Calculated properties

Compound  Space group  System  Functional  Result
Ru4Ag3NaO12  R-3m, rhombohedral  -  r2SCAN  density 6.08 g/cm³; energy above competing phases 48 meV/atom; cohesive energy 4.35 eV/atom
MgAc2SiN4  P2_1/m, monoclinic  -  r2SCAN  density 7.82 g/cm³; energy above competing phases -2 meV/atom; cohesive energy 5.44 eV/atom
Ta3Ru  Fm-3m  -  r2SCAN  density 16.09 g/cm³; energy above competing phases 75 meV/atom; cohesive energy 7.78 eV/atom; states at Fermi level 0.51 per eV per atom
PdSr4O5  I4/m, tetragonal  without spin polarization  r2SCAN  density 5.63 g/cm³; cohesive energy 4.89 eV/atom; states at Fermi level 1.097 per eV per atom
CaSc2Zr10C8O8  R-3m  -  r2SCAN  density 5.12 g/cm³; energy above competing phases 165 meV/atom; cohesive energy 7.26 eV/atom; states at Fermi level 0.08 per eV per atom
CdCa2F6  P-62m, hexagonal  -  r2SCAN+rVV10  density 4.78 g/cm³; cohesive energy 4.90 eV/atom
Pt8Na  C2/m, monoclinic  -  r2SCAN  density 19.11 g/cm³; energy above competing phases 54 meV/atom; cohesive energy 5.26 eV/atom; states at Fermi level 1.30 per eV per atom
Hf3KN4  P6_3/mmc, hexagonal  -  r2SCAN+rVV10  density 9.90 g/cm³; energy above competing phases 66 meV/atom; cohesive energy 6.72 eV/atom; states at Fermi level 0.13 per eV per atom